First-principles data

Crystal & Space group & Case & Method & Result \\
\hline
AgBiP$_{2}$S$_{6}$ & P$\bar{1}$ & - & a photodiode's simulation (drift-diffusion, with HSE06's gap and AMSET on r2SCAN's bands) & photodiode 3 dB bandwidth 0.70 GHz; η × f$_{3dB}$ 0.70 GHz; saturation photocurrent density 69.9 A/cm²; QE (λ = 355 nm) 100 % \\
HgCd2Te2Se & I-4m2 & wavelength: 850, thickness: 600, diameter: 5, bias: 1.2, gap: G0W0, bands: hse06 & a photodiode's simulation (drift-diffusion, with G0W0's gap, HSE06's carriers and r2SCAN+rVV10's spectrum) & photodiode 3 dB bandwidth 49.87 GHz; QE (λ = 850 nm) 95 %; η × f$_{3dB}$ 47.36 GHz; saturation photocurrent density 13039.1 A/cm² \\
cubic double perovskite barium magnesium tungstate & - & - & a photodiode's simulation (drift-diffusion, with HSE06's gap and AMSET on r2SCAN's bands) & photodiode 3 dB bandwidth 3.04 GHz; η × f$_{3dB}$ 3.04 GHz; saturation photocurrent density 619.4 A/cm²; QE (λ = 213 nm) 100 % \\
TlIn$_{3}$S$_{5}$ & C2/m & - & a photodiode's simulation (drift-diffusion, with HSE06's gap and AMSET on r2SCAN's bands) & photodiode 3 dB bandwidth 0.60 GHz; η × f$_{3dB}$ 0.60 GHz; saturation photocurrent density 72.5 A/cm²; QE (λ = 355 nm) 100 % \\